Q: What does r2SCAN+rVV10 give for Si2Cl6 adsorbed on bare Al(111) (coverage 0.91 per nm², intact) (remark: partly dissociated, with a bond stretched by over 18%; at best metastable, as a reacted form is lower in r2SCAN+rVV10)?
A: The shortest bond from adsorbate Si to surface Al is 2.49 Å, the shortest bond from adsorbate Cl to surface Al is 2.32 Å, the largest change in Si-Cl bond length on adsorption is 0.512 Å and the largest change in Si-Si bond length on adsorption is 0.066 Å.